dissociation of star-shaped C4* into CCC* and C* on Ru(0001), star-C4: three bare carbon atoms around a fourth by rev-vdW-DF2 (remark: this method missed its lab check) => activation barrier from the adsorbed reactant 0.69 eV
ZrO2 (polar orthorhombic Pca2₁) doped with Sr on 3.12% of the cation sublattice and charge-balanced by vacancies on 1.56% of O sites, (111) film at -3% biaxial strain, one quasi-random Zr31SrO63 cell, uniform polarization reversal through the tetragonal structure by r2SCAN+rVV10 (remark: not checked against measurements; the tetragonal structure is distorted; the reversed state isn't stable) => barrier to reach the tetragonal phase 32.2 meV per formula unit
an N vacancy near the interface of Al2O3 on GaN(0001), 6.2 Å into the GaN from interface 2, the N face, (000-1), of GaN against Al2O3, at a site bonded to 4 Ga by HSE06 (remark: one site in one model; shallow levels aren't counted) => stable charge with the Fermi level at the VBM of GaN 3 e, stable charge with the Fermi level at the CBM of GaN -1 e
beta-Ga2O3, substitutional phosphorus on the oxygen site, threefold (two tetrahedral Ga neighbors) O site, charge +1, P relaxed off the site, no free-carrier scattering, 1e20 defects/cm³ by PBEsol (partly with r2SCAN force constants) + T-matrix and Boltzmann transport (remark: the same calculation in r2SCAN missed its lab check on dopants that give free carriers; the longest shear waves are probably too slow) => mean phonon-defect scattering rate from the mass change alone (1 THz) 0.0040 ns⁻¹
InGaZnO4 in a low-density amorphous state at 5.53 g/cm³, O atom (bonded to 2 In and 2 Zn; 3.22 Å from the defect) at interstitial H (charge +1; as a hydroxyl; nearest metals Ga at 2.4 Å, In at 2.7 Å, Ga at 2.8 Å, Zn at 2.9 Å and In at 3.5 Å) by r2SCAN (remark: such values missed their lab check; a learned potential made the glass; the sign means little, as η is near 1) => quadrupole coupling C_Q of ¹⁷O -2.85 MHz, field-gradient asymmetry η 0.91
gas-phase reaction SiMe3(OEt) + H2O → SiMe2(OH)(OEt) + CH4 by transition-state theory on ωB97M(2)//PBE0-D3(BJ) (remark: not checked against measurements; the barrier from the reactants' complex may be much higher) => log10 of the rate per molecule in s⁻¹ under 100 Pa of the co-reactant (200 °C) -18.8, log10 of the rate per molecule in s⁻¹ under 100 Pa of the co-reactant (300 °C) -15.1, log10 of the rate per molecule in s⁻¹ under 100 Pa of the co-reactant (400 °C) -12.5
interstitial H in amorphous In-Zn-O with an In/Zn atomic ratio of 2/1, mean over sites by HISS + transition-state theory with r2SCAN prefactors (remark: a learned potential made the glass; not checked against measurements; only 9 of 32 sites gave a value; in r2SCAN it would probably ionise first at most sites; a larger cell would probably lower r2SCAN's barrier at most sites) => log10 of the lowest-barrier hop's rate per second (charge -1, from H on metal to a hydroxyl, at 100 °C) -5.3, log10 of the lowest-barrier hop's rate per second (charge -1, from H on metal to a hydroxyl, at 250 °C) 0.1, log10 of the lowest-barrier hop's rate per second (charge -1, from H on metal to a hydroxyl, at 400 °C) 3.2
α-quartz SiO2 (P3_221), arsenic interstitial, in the growth that favours it most, with chemical potentials relative to the elements of 0 eV for As by r2SCAN with HSE06 band edges (remark: a lower state may be missing; an unsure finite-size correction; not checked against measurements) => formation energy with Fermi level at valence band top (charge +3) -2.27 eV, formation energy with Fermi level at valence band top (charge +2) -1.00 eV, formation energy with Fermi level at valence band top (charge -3) 24.84 eV
amorphous mixed oxide of indium, gallium and zinc in the atomic proportions 10:1:1, In atom (bonded to 5 O at 2.08 to 2.20 Å), defect-free, quenched sample 3 by r2SCAN with semicore states (remark: such values missed their lab check, which had only other elements; a learned potential made the glass) => quadrupole coupling C_Q of ¹¹⁵In 315 MHz
gas-phase reaction Cu(hfac)2 → Cu(hfac)(CF3) + CF3C(O)CHCO, hfac: hexafluoroacetylacetonate by ωB97M(2)//PBE0-D3(BJ) (remark: not checked against measurements) => reaction enthalpy at 298 K 237.7 kJ/mol
dissociative electron attachment to gas-phase TiCl3(O2CH) yielding Cl⁻ and TiCl2(O2CH) by B2GP-PLYP-D3(BJ)//ωB97X-D3(BJ) (remark: not checked against measurements) => thermochemical threshold energy at 0 K -0.12 eV
Ta at the Σ3 symmetric tilt GB (coherent twin, plane (112), axis [1-10]) in bcc Mo, 1.37 solute atoms per nm² by RPBE (remark: the same calculation in r2SCAN missed its lab check; the solute's site lies off the boundary plane) => segregation energy from its most stable site in bulk Mo (negative if bound) (most stable site) 0.03 eV